Computed values

compound; symmetry; theory; result
Na3Sm2DySe6; #12; r2SCAN+rVV10; "dNN(Dy–Se) 2.87 Å; dNN(Sm–Se) 2.91 Å; dNN(Na–Se) 3.00 Å"
SrLaPd2; #38; r²SCAN; "Pd–Pd nearest-neighbor distance 2.90 Å; dNN(La–Pd) 3.08 Å; dNN(Sr–Pd) 3.15 Å"
Hf2RhAg3; #99; r²SCAN; "dNN(Hf–Rh) 2.75 Å; dNN(Hf–Ag) 2.79 Å; Ag–Ag nearest-neighbor distance 2.83 Å"
NaLiPdSe2; Cmc21; r²SCAN; "dNN(Pd–Se) 2.48 Å; dNN(Li–Se) 2.66 Å; dNN(Na–Se) 2.99 Å"